Computed values

## ordered Mg0.75Zn0.25Te (No. 215)
r2SCAN+rVV10 results
cell volume per atom: 32.0 Å³/atom